Simulation summary

crystal, case, functional, remark, result
Hf2Cu on F-terminated diamond(001), -, r2SCAN meta-GGA, -, areal energy density of the interface -2.33 J/m²
Cu2WS4 on InSe, -, r2SCAN+rVV10, -, interfacial binding energy (E_b) 11.47 meV Å⁻²; interlayer spacing 3.303 Å; interface dipole (ID) 0.019 eV
substitutional Sn on the Ge/Si site at the PtSi(110)/Si₀.₅Ge₀.₅(111) interface, 1.25×10¹⁴ cm⁻², HSE06 hybrid DFT, an idealized interface; the same calculation in r2SCAN failed its lab check, "energy change on moving the impurity from the main interface site to the Si site in the bulk of Si₀.₅Ge₀.₅ 0.39 eV; energy relative to the main interface site (Si site, third atomic layer of Si₀.₅Ge₀.₅) 0.21 eV; energy at the Si site in the second atomic layer of PtSi relative to the main interface site 0.08 eV; energy relative to the main interface site (Si site, third atomic layer of PtSi) 0.00 eV; energy change on moving the impurity from the main interface site to the Si site in the bulk of PtSi 0.70 eV"
Pm-3m LuMg(100) on I4/mmm ZrAl3(001), -, r2SCAN+rVV10, -, W_sep 2.72 J/m²; shortest interatomic distance across the interface 2.86 Å; ΔΦ (film relative to the substrate) -1.01 eV
Au (001) deposited on V-terminated V₃Si (001), -, r2SCAN+rVV10, -, W_sep 3.64 J/m²; work of adhesion W_ad (at most 2γ_metal) 2.79 J/m²; θ_c 0 °; interfacial separation 1.17 Å
F-43m InP(100) on Pa-3 RuS2(100), -, r2SCAN+rVV10 with HSE06 band edges, -, hole barrier from the film into the substrate 0.72 eV; electron barrier from the substrate into the film 0.36 eV
C2/c Ta2O5(100) on monolayer WS2, -, r2SCAN+rVV10, this method missed its lab check, "film k-value (static, out-of-plane) 28.1"
Pt (111)/PbI₂ (0001) [4H polytype] interface, -, r2SCAN+rVV10, -, shortest interatomic distance across the interface 2.74 Å; dipole-induced potential shift at the interface 1.19 eV